We ran PBEsol on HSE06 geometries on Mn on Ga's site next to interstitial F in wurtzite GaN (P63mc) (charge 0, spin 3/2, about Cs symmetry, nucleus: Ga with 4 N at 1.94 to 1.98 Å, 3.22 Å from the atom with the most spin, mean of 2 alike) and found that its quadrupole coupling eQVzz/h of ⁶⁹Ga is 8.54 MHz and its net spin on the atom (in its Voronoi cell) is 0.010 electrons.